With HSE06, we obtain for Ag2CdSiSe4 (I-42m) (-1% uniaxial strain along [001]) a lowest zone-center optical phonon frequency (negative if imaginary) of 33.11 cm⁻¹. With r2SCAN, we obtain for Ba2Rh2Si3Ge3 (C2) a lowest zone-center optical phonon frequency (negative if imaginary) of 80.66 cm⁻¹. Calculations on Ti4NiAl intermetallic (I422) with MACE-MPA-0 (machine-learned potential) yield a lowest zone-center optical phonon frequency (negative if imaginary) of -74.18 cm⁻¹. Calculations on sodium silver gold sulfide (Na2AgAuS2) (P-6m2) with MACE-MPA-0 (machine-learned potential) yield a lowest zone-center optical phonon frequency (negative if imaginary) of 35.89 cm⁻¹.